Simulation summary

When BaThO3 (Pnma) is calculated with DFT-HSE06, the magnetic moment is 0.00 Bohr magnetons per atom.

When RuTeSe (Pmn2₁) is calculated with DFT-HSE06, the magnetic moment is 0.00 Bohr magnetons per atom.

When a (001) slab of CoOs₂P₆ (P1̄) (spin polarisation off) is calculated with DFT-r2SCAN, the electron work function is 5.25 eV.

We ran DFT-r2SCAN on Ra₂ThPt₂Au₄ (P3̄m1) and found that its formation energy is -0.83 eV per atom.

We ran DFT-r2SCAN on MgNi₃O₇ (R3̄c) and found that its volume is 10.3 Å3/atom.

When Sr₂Mg₂Sb₃ (C2/m) is calculated with r2SCAN's bands fitted to HSE06's (with spin-orbit coupling), the HSE06+SOC band gap of the bands used is 0.76 eV.

When calcite-type ScBO₃ is calculated with DFT-HSE06, the calculated band gap is 6.30 eV.

When Ba2CaAl2O6 (R-3m) (temperature: 600) is calculated with DFT-r2SCAN, the κL along the highest-κ direction at 600 K (r2SCAN, BTE) is 1.30 W m⁻¹ K⁻¹, the directionally averaged lattice thermal conductivity κl at 600 K for a monoisotopic composition (Peierls–Boltzmann equation, r2SCAN) is 1.23 W m⁻¹ K⁻¹, the Γ_4ph/Γ_total of heat-carrying phonons at 600 K (r2SCAN, BTE) is 20.0 %, the r2SCAN BTE mean free path Λ50 at 50% thermal conductivity accumulation at 600 K is 12.3 nm, the a-axis lattice thermal conductivity at 600 K (r2SCAN, phonon BTE) is 1.30 W m⁻¹ K⁻¹ and the lattice thermal conductivity along the b axis at 600 K (BTE, r2SCAN) is 1.30 W m⁻¹ K⁻¹.

When Cs₆Pt₇Ge₇ (P6̄) is calculated with vdW-DF3-opt2, the mass density is 7.24 g/cm^3, the energy relative to competing phases is 141 meV/atom and the Fermi-level density of states is 0.48 per eV per atom.

When NaCuGa2Te4 (I-42m) is calculated with DFT-r2SCAN, the volume is 30.5 Å3/atom.

When Mn₃GeO₈ (Pm) is calculated with DFT-HSE06, the formation energy is -1.63 eV per atom.

When V₂O₃F₂ (C2/m) is calculated with r2SCAN+U+rVV10, the shear modulus μ is 33 GPa and the Young's modulus (Y) is 86 GPa.